DFT results

1. Si substituting for Co at the coincidence interface of B20 CoSi(001) with two sheets of graphene, one antisite atom per 0.77 nm², matched at 4:15 surface cells, rotated by 15°, graphene strained by 0.8% and -3%: r2SCAN+rVV10 (remark: the same calculation in r2SCAN missed its lab check; an idealized interface, with no sites tried inside the graphene; may not be fully relaxed; the host has moments that may be an artifact; the interface was relaxed in a higher electronic state) Rice–Wang ΔW_sep per antisite atom (CoSi fracture surface, < 0 embrittling) -0.13 eV, change in the work of separation per unit area, antisite atom on the CoSi fracture surface -0.03 J m-2
2. indium gallium zinc oxide in P2/m, Mg_{Zn}–Oᵢ pair, Ga and Zn ordered in rows, charge +1, spin 1/2, about Cs symmetry, nucleus: O with 2 Ga at 1.86 to 2.14 Å, 1 Mg at 1.97 Å and 1 Zn at 1.98 Å, 2.58 Å from the atom with the most spin, mean of 2 alike: r2SCAN on HSE06 geometries (remark: in a test radical the isotropic part was over 25% off the all-electron value) a_iso(¹⁷O) -8.54 MHz, anisotropic ¹⁷O hyperfine coupling constant b (A∥ = a + 2b) -8.21 MHz
3. layered hexagonal Al₀.₇₅Sc₀.₂₅N doped with 12.5 cat% B, held flat, stress-free, Al₃₀Sc₁₂B₆N₄₈ SQS supercell, one configuration: r2SCAN+rVV10 effective coordination number (ECN) of Al 4.1, average bond distance of Al to its bonded neighbors 1.931 angstrom, effective coordination number (ECN) of B 2.5, average bond distance of B to its bonded neighbors 1.469 angstrom, effective coordination number (ECN) of Sc 4.6, average bond distance of Sc to its bonded neighbors 2.109 angstrom
4. La,Ga-codoped polar orthorhombic (Pca2_1) Hf₀.₅Zr₀.₅O₂ with La on 6.25% and Ga on 6.25% of the cation sites and compensating vacancies on 3.12% of the O sites, stress-free, Hf₁₄Zr₁₄La₂Ga₂O₆₂ SQS supercell, one configuration: DFT (LDA) (remark: not checked against measurements) arithmetic mean of the Voigt and Reuss bulk moduli 204 GPa, G_H 94 GPa
5. Ru(0001), with a quarter layer of O in hcp hollows (2×2), surface O atom (bonded to 3 Ru, and to Mg of the adsorbate; 0.1 Å above the adsorbate-free surface's top heavy atom) beside intact adsorbed MgCp2, coverage 0.99 per nm²: r2SCAN on r2SCAN+rVV10 geometries (remark: partly dissociated, with a bond stretched by over 18%) atoms-in-molecules (AIM) charge on O in the ground state -1.09 e, q_Bader(O) with the core hole (hole charge included) -0.76 e
6. AlMe2Cl adsorbed on amorphous SiO2 with 4.1 F per nm², undissociated, 0.69 molecules/nm²: rev-vdW-DF2//r2SCAN+rVV10 (remark: not checked against measurements; one small patch, and a learned potential made the glass; the surface is metastable, as it has a lower form; at best metastable, as a reacted form is lower in r2SCAN+rVV10) adsorption energy relative to half a free dimethylaluminum chloride molecule, [AlMe2Cl]2 0.09 eV
7. a-InGaZnO (In:Ga:Zn = 1:1:2), Zn atom (bonded to 4 O; 3.97 Å from the defect) at interstitial H (charge -1; as H on metal; nearest metals Zn at 1.5 Å, In at 2.0 Å, In at 3.3 Å, Zn at 3.6 Å and In at 3.7 Å): DFT-r2SCAN (remark: such values missed their lab check; a learned potential made the glass; usually not the lowest form at this charge; includes a lasting rearrangement of the glass) C_Q(⁶⁷Zn) -23.7 MHz, electric-field-gradient (EFG) asymmetry η 0.28
8. isolated system of one neutral magnesium atom and one neutral iron atom, lowest electronic state found, relative to the separated-atom limit: scalar-relativistic CCSD(T) (remark: not checked against measurements; less sure, as one determinant describes the pair poorly) pair interaction energy at an interatomic distance of 1.2 Å 24.18 eV
9. freestanding (101̄0)-oriented α-Al₂O₃ (corundum structure, R3̄c) film 12 cation layers thick, hkl in the 4.8 × 4.8 × 13.0 Å cell setting, 3 H₂O/62 Å² adsorbed on each face: r2SCAN+rVV10 (remark: not checked against measurements) average bond length d_avg in cation layer 1 from the surface (mean of both sides of the slab) 1.858 angstrom, average bond length d_avg in cation layer 2 from the surface (mean of both sides of the slab) 1.887 angstrom, average bond length d_avg in cation layer 3 from the surface (mean of both sides of the slab) 1.893 angstrom, average bond length d_avg in cation layer 4 from the surface (mean of both sides of the slab) 1.901 angstrom, average bond length d_avg in cation layer 5 from the surface (mean of both sides of the slab) 1.899 angstrom, average bond length d_avg in cation layer 6 from the surface (mean of both sides of the slab) 1.898 angstrom
10. breakdown of MoO₂(CH₃)I already adsorbed on molybdenum (321) into MoO₂I* and CH₃*: harmonic transition-state theory on rev-vdW-DF2 (remark: this method missed its lab check on barriers; only an estimate, as no saddle converged) log10(k_1/s⁻¹), forward step, T = 200 °C 7.4, log10(k_1/s⁻¹), forward step, T = 300 °C 8.5, log10(k_1/s⁻¹), forward step, T = 400 °C 9.3, base-10 logarithm of the per-site reverse rate constant in s⁻¹ at 300 °C and unit coverages 5.5
11. CClBr₂⁺ + I + 2e⁻ channel in electron ionization of gaseous CClBr₂I: r2SCAN-D4//ωB97X-D3(BJ) E_th (thermochemical, 0 K) 9.30 eV
12. amorphous Si4O5N2, one Kr atom, at one cell's bottleneck, in a ring of 6 Si, 1 N and 5 O atoms, centred 1.96 Å from the nearest atom of the undisturbed glass, closest contact Kr to O 2.61 Å: PBE0-D3(BJ) on r2SCAN+rVV10 geometries (remark: not checked against measurements; a learned potential made the glass) percolation barrier for permeation through the glass, measured from the free gas 3.05 eV, migration barrier from the lowest-energy site to the highest saddle point on the most favorable path through the glass 3.32 eV